The (0001) surface of Ti2Ga3N (P-3m1) was studied in r2SCAN+rVV10, where its surface formation energy equals 1.12 J m⁻².